{"formula": "a vacancy of O at the 180° domain wall on (100) in polar orthorhombic (Pca21) HfO2", "case": "with the tetragonal pattern kept and the polar layers in register, charge 0, defect at (0.25, 0.25, 0.25) of the non-polar parent's cell, 4-fold O site, one defect per 51 Å² of wall", "xc": "PBEsol on r²SCAN+rVV10 geometries", "remark": "not checked against measurements; the fixed cell favours places midway through a step", "binding energy between defect and domain wall, Eb > 0 for attraction [eV]": 0.031}
{"formula": "Zr in place of Nb at the 180° domain wall on (11-20) in R3c LiNbO3", "case": "the Y wall, charge -1, defect at (0.5, 0.5, 0.5) of the non-polar parent's rhombohedral cell, one defect per 82 Å² of wall", "xc": "LDA on r²SCAN+rVV10 geometries", "remark": "not checked against measurements; uncorrected for its images' field, which can attract the wall", "binding energy between defect and domain wall, Eb > 0 for attraction [eV]": 0.078, "unsigned energy difference of the defect between the two domains [eV]": 0.004}
{"formula": "Si_Al substitutional defect at the 180° DW on (10-10) in wz-AlN", "case": "zigzag polarity inversion boundary (IDB*), +2% biaxial strain normal to [0001], defect charge +1 e, one defect for every 93 Å² of boundary", "xc": "PBEsol on r²SCAN+rVV10 geometries", "remark": "not checked against measurements; uncorrected for its images' field, which can attract the wall", "binding energy between defect and domain wall, Eb > 0 for attraction [eV]": 0.075, "unsigned energy difference of the defect between the two domains [eV]": 0.000}
{"formula": "Al_Hf–V_O complex at the 180° (010) domain wall in orthorhombic Pca2_1 Hf0.5Zr0.5O2", "case": "tetragonal displacement pattern kept, polar layers unshifted, cations ordered on alternate (001) planes, +1 charge state, defect at (x, y, z) = (0, 0, 0) and (-0.25, -0.25, -0.25) of the nonpolar parent cell, 3-fold O site, areal defect density 1/(53 Å²) on the wall", "xc": "r²SCAN on r²SCAN+rVV10 geometries", "remark": "not checked against measurements; the defect partly reverses its neighbours; the wall slides freely from some places; uncorrected for its images' field, which can attract the wall", "binding energy between defect and domain wall, Eb > 0 for attraction [eV]": 0.833}
{"formula": "Ga-site B paired with Ga-site Sc at the (10-10) 180° domain boundary in GaN (wurtzite)", "case": "zigzag IDB* with a defect of charge 0 per 99 Å² of wall, located at (0.333, 0.667, 0) and (-0.667, -0.333, 0) in non-polar parent coordinates", "xc": "r²SCAN+rVV10", "remark": "not checked against measurements", "binding energy between defect and domain wall, Eb > 0 for attraction [eV]": 0.258, "unsigned energy difference of the defect between the two domains [eV]": 0.000}
{"formula": "Gd in place of Hf at the 180° domain wall on (100) in polar orthorhombic (Pca21) HfO2", "case": "with the tetragonal pattern reversed and the polar layers in register, charge -1, defect at (0, 0, 0) of the non-polar parent's cell, one defect per 51 Å² of wall", "xc": "HSE06 on r²SCAN+rVV10 geometries", "remark": "not checked against measurements; uncorrected for its images' field, which can attract the wall", "binding energy between defect and domain wall, Eb > 0 for attraction [eV]": 0.216, "unsigned energy difference of the defect between the two domains [eV]": 0.003}
{"formula": "O_N substitutional defect at the 180° DW on (10-10) in wz-AlN", "case": "zigzag polarity inversion boundary (IDB*), +4% biaxial strain normal to [0001], defect charge +1 e, one defect for every 94 Å² of boundary", "xc": "HSE06 on r²SCAN+rVV10 geometries", "remark": "not checked against measurements; uncorrected for its images' field, which can attract the wall", "binding energy between defect and domain wall, Eb > 0 for attraction [eV]": 0.101, "unsigned energy difference of the defect between the two domains [eV]": 0.000}
{"formula": "Y_Al substitutional defect at the 180° DW on (21-30) in wz-AlN", "case": "charge state 0, one defect per 82 Å² of an IDB* kinked every 2½ cells, wall step displacing the kinks, +2% biaxial strain perpendicular to the polarization", "xc": "r²SCAN+rVV10", "remark": "not checked against measurements", "binding energy between defect and domain wall, Eb > 0 for attraction [eV]": 0.147, "unsigned energy difference of the defect between the two domains [eV]": 0.000}
{"formula": "Mg in place of Al paired with O in place of N at the 180° domain wall on (11-20) in wurtzite AlN", "case": "the armchair inversion boundary, charge 0, defect at (0.333, 0.667, 0) and (0.333, 0.667, -0.5) of the non-polar parent's cell, one defect per 107 Å² of wall", "xc": "r²SCAN+rVV10", "remark": "not checked against measurements", "binding energy between defect and domain wall, Eb > 0 for attraction [eV]": 0.072, "unsigned energy difference of the defect between the two domains [eV]": 0.515}
{"formula": "N_O at the 180° domain wall on (110) in polar orthorhombic Hf0.5Zr0.5O2 (space group Pca2_1)", "case": "with the tetragonal pattern reversed and the polar layers in register, cations ordered in planes that alternate along c, charge -1, defect at (0.25, 0.75, 0.25) of the non-polar parent's cell, 3-fold O site, one defect per 74 Å² of wall", "xc": "PBEsol on r²SCAN+rVV10 geometries", "remark": "not checked against measurements; uncorrected for its images' field, which can attract the wall", "binding energy between defect and domain wall, Eb > 0 for attraction [eV]": -0.006, "unsigned energy difference of the defect between the two domains [eV]": 0.000}
{"formula": "a vacancy of Pb at the head-to-tail 90° domain wall on (101) in tetragonal PbTiO3", "case": "charge -2, defect at (0, 0, 0) of the non-polar parent's cell, one defect per 89 Å² of wall", "xc": "r²SCAN+rVV10", "remark": "not checked against measurements; the periodic cell distorts the wall's potential step; uncorrected for its images' field, which can attract the wall", "binding energy between defect and domain wall, Eb > 0 for attraction [eV]": 0.090, "unsigned energy difference of the defect between the two domains [eV]": 0.002}
{"formula": "La_Hf at the head-to-tail 90° (011) DW in o-HfO2 (Pca21)", "case": "(a,c,b) twin with b↔c, q = -1 defect at (0, 0, 0) in nonpolar parent cell coordinates, DW area 74 Å² per defect", "xc": "r²SCAN on r²SCAN+rVV10 geometries", "remark": "not checked against measurements; the periodic cell distorts the wall's potential step; the wall slides freely from some places; the wall is held partway through a step, so it depends on the defects' spacing; uncorrected for its images' field, which can attract the wall", "binding energy between defect and domain wall, Eb > 0 for attraction [eV]": 0.158}
{"formula": "Al-site B paired with Al-site Sc at the (11-20) 180° domain boundary in AlN (wurtzite)", "case": "armchair polarity inversion boundary, defect pair with q = 0 at (0.333, 0.667, 0) and (-0.667, -0.333, 0) in nonpolar parent coordinates, areal pair density 1/(107 Å²)", "xc": "LDA on r²SCAN+rVV10 geometries", "remark": "not checked against measurements", "binding energy between defect and domain wall, Eb > 0 for attraction [eV]": 0.231, "unsigned energy difference of the defect between the two domains [eV]": 0.000}
{"formula": "La in place of Hf at the 180° domain wall on (110) in polar orthorhombic (Pca21) Hf0.5Zr0.5O2", "case": "with the tetragonal pattern reversed and the polar layers in register, cations ordered in planes that alternate along c, charge -1, defect at (0.5, 0.5, 0) of the non-polar parent's cell, one defect per 74 Å² of wall", "xc": "r²SCAN on r²SCAN+rVV10 geometries", "remark": "not checked against measurements; uncorrected for its images' field, which can attract the wall", "binding energy between defect and domain wall, Eb > 0 for attraction [eV]": 0.341, "unsigned energy difference of the defect between the two domains [eV]": 0.000}
{"formula": "Fe in place of Ti paired with a vacancy of O at the head-to-tail 90° domain wall on (101) in tetragonal PbTiO3", "case": "charge +1, defect at (0.5, 0.5, 0.5) and (0.5, 0.5, 0) of the non-polar parent's cell, one defect per 89 Å² of wall", "xc": "r²SCAN on r²SCAN+rVV10 geometries", "remark": "not checked against measurements; the periodic cell distorts the wall's potential step; uncorrected for its images' field, which can attract the wall", "binding energy between defect and domain wall, Eb > 0 for attraction [eV]": 0.273, "unsigned energy difference of the defect between the two domains [eV]": 0.138}
{"formula": "Y_Hf–V_O complex at the 180° (100) domain wall in orthorhombic Pca2_1 Hf0.5Zr0.5O2", "case": "tetragonal distortion pattern reversed, polar layers aligned, cation layers alternating along c, charge state +1, defect pair at (0, 0, 0) and (-0.25, -0.25, 0.25) in the nonpolar parent cell, 3-fold coordinated O site, wall area 51 Å² per pair", "xc": "HSE06 on r²SCAN+rVV10 geometries", "remark": "not checked against measurements; the wall doesn't stay at some places; the wall slides freely from some places; the wall is held partway through a step, so it depends on the defects' spacing; uncorrected for its images' field, which can attract the wall", "binding energy between defect and domain wall, Eb > 0 for attraction [eV]": 1.172}
{"formula": "B_Ga substitutional defect at the 180° DW on (10-10) in wz-GaN", "case": "zigzag-type IDB*, defect charge state 0, defect coverage of one per 99 Å² of wall", "xc": "HSE06 on r²SCAN+rVV10 geometries", "remark": "not checked against measurements", "binding energy between defect and domain wall, Eb > 0 for attraction [eV]": 0.190, "unsigned energy difference of the defect between the two domains [eV]": 0.000}
{"formula": "Hf_Al substitutional defect at the 180° DW on (21-30) in wz-AlN", "case": "IDB* with kinks 2.5 u.c. apart, migration step = shift of the existing kinks, q = +1, A_wall = 82 Å² per defect", "xc": "r²SCAN on r²SCAN+rVV10 geometries", "remark": "not checked against measurements; uncorrected for its images' field, which can attract the wall", "binding energy between defect and domain wall, Eb > 0 for attraction [eV]": 0.020, "unsigned energy difference of the defect between the two domains [eV]": 0.000}
{"formula": "Y_Zr at the 180° domain wall on (010) in polar orthorhombic ZrO2 (space group Pca2_1)", "case": "tetragonal mode in antiphase across the wall, in-register polar layers (Pbca-like), -1 charge state, defect position (0, 0, 0) in nonpolar parent cell units, one defect every 54 Å² of wall", "xc": "HSE06 on r²SCAN+rVV10 geometries", "remark": "not checked against measurements; uncorrected for its images' field, which can attract the wall", "binding energy between defect and domain wall, Eb > 0 for attraction [eV]": 0.046, "unsigned energy difference of the defect between the two domains [eV]": 0.000}
{"formula": "O vacancy at the 180° domain boundary on the (100) plane in polar Pca2₁ ZrO2", "case": "tetragonal mode in phase across the wall, in-register polar layers, +2 charge state, defect position (0.25, 0.75, 0.25) in nonpolar parent cell units, O site of coordination number 3, one defect every 51 Å² of wall", "xc": "PBEsol on r²SCAN+rVV10 geometries", "remark": "not checked against measurements; the defect changes its form as the wall passes; a layer can be half reversed, so the wall's places are only nominal; the wall slides freely from some places; the fixed cell favours places midway through a step; uncorrected for its images' field, which can attract the wall", "binding energy between defect and domain wall, Eb > 0 for attraction [eV]": 0.494}
{"formula": "Ge in place of Zr at the 180° domain wall on (010) in polar orthorhombic (Pca21) ZrO2", "case": "with the tetragonal pattern reversed and the polar layers in register, which is locally Pbca, charge 0, defect at (0, 0, 0) of the non-polar parent's cell, one defect per 54 Å² of wall", "xc": "LDA on r²SCAN+rVV10 geometries", "remark": "not checked against measurements", "binding energy between defect and domain wall, Eb > 0 for attraction [eV]": -0.003, "unsigned energy difference of the defect between the two domains [eV]": 0.000}
{"formula": "La_Ga substitutional defect at the 180° DW on (10-10) in wz-GaN", "case": "zigzag-type IDB*, defect charge state 0, defect coverage of one per 99 Å² of wall", "xc": "LDA on r²SCAN+rVV10 geometries", "remark": "not checked against measurements", "binding energy between defect and domain wall, Eb > 0 for attraction [eV]": 0.178, "unsigned energy difference of the defect between the two domains [eV]": 0.000}
{"formula": "Y_Hf–V_O complex at the 180° (010) domain wall in orthorhombic Pca2_1 HfO2", "case": "X2^- mode keeps its sign across the DW, polar layers unshifted, q = +1, pair at (0, 0, 0) and (0.25, -0.25, 0.25) in the nonpolar reference cell, O_3c site, 1 pair/53 Å² of DW", "xc": "HSE06 on r²SCAN+rVV10 geometries", "remark": "not checked against measurements; the wall slides freely from some places; the wall is held partway through a step, so it depends on the defects' spacing; uncorrected for its images' field, which can attract the wall", "binding energy between defect and domain wall, Eb > 0 for attraction [eV]": 0.441}
{"formula": "a proton bound to O at the 180° domain wall on (100) in polar orthorhombic (Pca21) ZrO2", "case": "with the tetragonal pattern kept and the polar layers in register, charge +1, defect at (0.25, 0.75, 0.25) of the non-polar parent's cell, 3-fold O site, one defect per 51 Å² of wall", "xc": "HSE06 on r²SCAN+rVV10 geometries", "remark": "not checked against measurements; the fixed cell favours places midway through a step; uncorrected for its images' field, which can attract the wall", "binding energy between defect and domain wall, Eb > 0 for attraction [eV]": -0.007}